DFT results

At the ωB97X-D3(BJ) level, gaseous BrF2⁺ (singlet, cation of: bromine difluoride) shows a bromine–fluorine distance (centre to ligand) of 1.676 angstrom and an angle F-Br-F of 99 °.